First-principles data

Formula; Space group; Case; Theory; Remark; Result
2H delafossite CuCrO2; -; -0.75% (0001) biaxial strain; rigid-ion Morse (force field); -; "ΔE vs. the undeformed cell 1.228 meV atom⁻¹; direction-averaged in-plane stress σip (positive for tension) -2.369 GPa"
C2N4O4S3; C2/c; -3% (001) biaxial strain; rVV10; -; "ΔE vs. the undeformed cell 3.020 meV atom⁻¹; direction-averaged in-plane stress σip (positive for tension) -1.198 GPa"
2H-CuGaO2; P63/mmc; +1% uniaxial strain along [0001]; MACE-MPA-0 (machine-learned potential); -; "ΔE vs. the undeformed cell 1.211 meV atom⁻¹; longitudinal stress in uniaxial tension (+) or compression (−) 3.381 GPa"
Na2UO4; Pbam; +1.5% [100]/[010] shear strain; GGA-PBEsol; -; "ΔE vs. the undeformed cell 0.272 meV atom⁻¹; shear stress 0.413 GPa"
SrO2; C2/c; +2.25% [010]/[001] shear strain; PET-OMat-S (machine-learned potential); -; "ΔE vs. the undeformed cell 0.781 meV atom⁻¹; shear stress 0.728 GPa"
Ir8Ge; I4/mmm; +3% (110) biaxial strain; PET-OMat-S (machine-learned potential); -; "ΔE vs. the undeformed cell 20.60 meV atom⁻¹; direction-averaged in-plane stress σip (positive for tension) 7.804 GPa"
ordered PbSnS1.5Te0.5; Pmm2; -3.6% axial strain in the [100] direction; BEEF-vdW; -; "ΔE vs. the undeformed cell 6.084 meV atom⁻¹; longitudinal stress in uniaxial tension (+) or compression (−) -1.786 GPa"
HfSnSe4; P-3m1; +2% (0001) biaxial strain; r2SCAN+rVV10; -; "ΔE vs. the undeformed cell 8.821 meV atom⁻¹; direction-averaged in-plane stress σip (positive for tension) 2.653 GPa"
WC-type ZrTe; -; +2.4% axial strain in the [11-20] direction; PET-OMAD-S (machine-learned potential); -; "ΔE vs. the undeformed cell 4.338 meV atom⁻¹; longitudinal stress in uniaxial tension (+) or compression (−) 2.429 GPa"
Fe3Si; Fm-3m; -4.5% axial strain in the [111] direction; GGA-PBEsol; doubtful; ΔE vs. the undeformed cell 31.52 meV atom⁻¹
Ti3Pt3Ge2Si; Imm2; +0.8% (001) biaxial strain; MACE-MPA-0 (machine-learned potential); -; "ΔE vs. the undeformed cell 1.378 meV atom⁻¹; direction-averaged in-plane stress σip (positive for tension) 1.553 GPa"
ordered Hg0.25Cd0.75S0.875Se0.125; P3m1; +1% (11-20) biaxial strain; GGA-PBEsol; -; "ΔE vs. the undeformed cell 1.217 meV atom⁻¹; direction-averaged in-plane stress σip (positive for tension) 0.788 GPa"
Mg4La4N4SO3; Cm; +4.5% (001) biaxial strain; PET-OMAD-S+D3(BJ) (machine-learned potential); -; "ΔE vs. the undeformed cell 18.52 meV atom⁻¹; direction-averaged in-plane stress σip (positive for tension) 3.730 GPa"
Bi2SbTe3; P-3m1; -1.5% axial strain in the [0001] direction; r2SCAN+D3(BJ); -; "ΔE vs. the undeformed cell 0.651 meV atom⁻¹; longitudinal stress in uniaxial tension (+) or compression (−) -0.410 GPa"
Ti3InN; Pm-3m; -0.8% axial strain in the [001] direction; SevenNet-l3i5+D3(BJ) (machine-learned potential); -; "ΔE vs. the undeformed cell 0.554 meV atom⁻¹; longitudinal stress in uniaxial tension (+) or compression (−) -1.565 GPa"
La4Y3AlO12; P-1; +2.4% biaxial strain parallel to (100), zero out-of-plane strain; GGA-PBEsol; -; "ΔE vs. the undeformed cell 15.23 meV atom⁻¹; direction-averaged in-plane stress σip (positive for tension) 7.126 GPa"